Simulation summary

At the MACE-MPA-0 (machine-learned potential) level, Hf<sub>2</sub>Te<sub>3</sub>SCl<sub>4</sub> (space group Cm) (remark: doubtful: it includes the strain energy of another functional's geometry) shows an energy of mixing from HfS2Cl2 and HfTe2Cl2 in the C2/m structure of 10.71 meV/atom.